Computed values

MoS$_{2}$Se$_{2}$W (No. 156), under biaxial strain of +3% in the (0001) plane
functional: PBE+D3(BJ)
lattice strain perpendicular to the (0001) planes: -1.054 %

CdCl2-type nickel(II) chloride (No. 166), under biaxial strain of -2% in the (0001) plane
functional: r2SCAN+rVV10
lattice strain perpendicular to the (0001) planes: 1.305 %

Cd$_{2}$SSe (No. 156), under biaxial strain of +1.5% in the (0001) plane
functional: DFT (PBEsol)
lattice strain perpendicular to the (0001) planes: -1.317 %

Al$_{2}$As$_{2}$GaP (No. 156), under biaxial strain of -1% in the (0001) plane
functional: DFT (PBEsol)
lattice strain perpendicular to the (0001) planes: 0.526 %

α-lithium aluminum oxide (No. 166), under biaxial strain of -2.4% in the (0001) plane
functional: DFT (PBEsol)
lattice strain perpendicular to the (0001) planes: 0.591 %

NbSe$_{3}$TeW (No. 156), under biaxial strain of -2% in the (0001) plane
functional: rev-vdW-DF2
lattice strain perpendicular to the (0001) planes: 0.958 %

NbTa2O6 (P-3m1), +2.4% biaxial strain in the (0001) plane
functional: DFT (PBE)
lattice strain perpendicular to the (0001) planes: -3.133 %

Ba$_{3}$O$_{9}$SrTa$_{2}$ (No. 164), under biaxial strain of -1.5% in the (0001) plane
functional: DFT-LDA
lattice strain perpendicular to the (0001) planes: 2.238 %

Fe$_{3}$InO$_{6}$ (No. 146), under biaxial strain of +1% in the (0001) plane
functional: DFT (PBEsol)
lattice strain perpendicular to the (0001) planes: -1.043 %

NbSe$_{2}$Te$_{2}$W (No. 156), under biaxial strain of -1.6% in the (0001) plane
functional: rev-vdW-DF2
lattice strain perpendicular to the (0001) planes: 0.775 %

siderite (FeCO3) (R-3c), -0.8% biaxial strain in the (0001) plane
functional: DFT (PBEsol)
lattice strain perpendicular to the (0001) planes: 0.973 %

MoS$_{2}$Te$_{2}$W (No. 156), under biaxial strain of -1.5% in the (0001) plane
functional: PBE+D3(BJ)
lattice strain perpendicular to the (0001) planes: 0.588 %

Si$_{11}$Sn (No. 146), under biaxial strain of +3% in the (0001) plane
functional: DFT-LDA
lattice strain perpendicular to the (0001) planes: -0.983 %

Ta2MoVC4 (R-3m), +1% biaxial strain in the (0001) plane
functional: DFT (PBEsol)
lattice strain perpendicular to the (0001) planes: -0.726 %

C$_{2}$TiVW (No. 160), under biaxial strain of +2.4% in the (0001) plane
functional: r2SCAN meta-GGA
lattice strain perpendicular to the (0001) planes: -1.516 %

2H-CuGaO2 (P63/mmc), -1% biaxial strain in the (0001) plane
functional: DFT (PBE)
lattice strain perpendicular to the (0001) planes: 0.411 %

GaInO$_{7}$Zn$_{4}$ (No. 194), under biaxial strain of -1.2% in the (0001) plane
functional: DFT (PBE)
lattice strain perpendicular to the (0001) planes: 0.997 %

CdO$_{4}$Zn$_{3}$ (No. 160), under biaxial strain of +0.75% in the (0001) plane
functional: DFT (PBEsol)
lattice strain perpendicular to the (0001) planes: -0.641 %

CGe$_{2}$Si$_{9}$ (No. 156), under biaxial strain of -0.8% in the (0001) plane
functional: DFT (PBEsol)
lattice strain perpendicular to the (0001) planes: 0.309 %

PdRh (No. 166), under biaxial strain of +1.5% in the (0001) plane
functional: DFT (PBEsol)
lattice strain perpendicular to the (0001) planes: -1.080 %

N$_{4}$Nb$_{3}$Ta (No. 187), under biaxial strain of +1.5% in the (0001) plane
functional: DFT (PBE)
lattice strain perpendicular to the (0001) planes: -0.497 %

δ-molybdenum mononitride (No. 186), under biaxial strain of +1% in the (0001) plane
functional: DFT (PBEsol)
lattice strain perpendicular to the (0001) planes: -0.601 %

Cl$_{3}$K$_{2}$Na (No. 164), under biaxial strain of +2.4% in the (0001) plane
functional: DFT (PBE)
lattice strain perpendicular to the (0001) planes: -2.157 %

beta-tellurium trioxide, under biaxial strain of -4.5% in the (0001) plane
functional: DFT (PBEsol)
lattice strain perpendicular to the (0001) planes: 2.963 %